formula & space group & case & theory & remark & result \\
\hline
orthorhombic Si2Ti & Cmcm, orthorhombic & substitutional silver impurity at the silicon site, lowest-energy inequivalent site & PBEsol on r2SCAN geometries & not checked against measurements & solution energy (against bulk Ag and bulk Si) 0.90 eV \\
hexagonal C2SiTi3 & P6_3/mmc, hexagonal & substitutional calcium impurity at the titanium site, lowest-energy inequivalent site & optB86b-vdW on r2SCAN geometries & not checked against measurements & solution energy (against bulk Ca and bulk Ti) 3.02 eV \\
MoC & P-6m2 & Bi on C's site, rich limits set by the pure elements or spontaneous vacancies, ignoring other compounds & PBEsol on r2SCAN geometries & not checked against measurements & solution energy (Mo-rich, Bi from bulk Bi) 9.39 eV; solution energy (C-rich, Bi from bulk Bi) 9.84 eV \\
RuSi & Pm-3m & Mn on Ru's site & RPBE on r2SCAN geometries & not checked against measurements & solution energy (against bulk Mn and bulk Ru) 0.46 eV \\
cubic NTi & Fm-3m, cubic & substitutional indium impurity at the titanium site, element-rich limits at μ_i = μ_i(pure element) or where a vacancy formation energy reaches zero, other compounds neglected & optB86b-vdW on r2SCAN geometries & not checked against measurements & solution energy (Ti-rich, In from bulk In) 5.28 eV; solution energy (N-rich, In from bulk In) 2.76 eV \\
cubic AlMo3 & Pm-3n, cubic & substitutional lithium impurity at the aluminum site & optB86b-vdW on r2SCAN geometries & not checked against measurements & solution energy (against bulk Li and bulk Al) 1.97 eV \\
hexagonal B2Hf & P6/mmm, hexagonal & O trapped at a vacancy of B, O adjacent to 1 B, relative to the vacancy-free host and O2 gas, pure B as reservoir for the removed B & r2SCAN & not checked against measurements & solution energy (without zero-point energy) 1.82 eV; solution energy (with zero-point energy) 1.87 eV \\
Ti2AlN & P63/mmc & interstitial F, most stable site, F next to 3 Al and 2 Ti, F taken from HF with release of H2 & r2SCAN+rVV10 on rescaled r2SCAN geometries & not checked against measurements & solution energy (without zero-point energy) 0.05 eV; solution energy (with zero-point energy from r2SCAN) -0.01 eV \\